Task: estimate the HSE06 result for a (100) film of BaGa3Al (about 11 Å thick, with Mg for the outermost Al).
Answer: computed bandgap energy 0.0 eV

Task: estimate the HSE06 result for a Nb$_2$HfC$_3$(10-10) slab (P-3m1, trigonal) (11.0-Å-thick slab).
Answer: computed bandgap energy 0.0 eV

Q: What does PBEsol+DMFT give for Mo$_2$WNb (Immm, orthorhombic)?
A: The computed bandgap energy is 0.0 eV.

Task: estimate the GW (G0W0@HSE06) result for Ca4Mg2As2BiSb (Cm).
Answer: computed bandgap energy 1.8 eV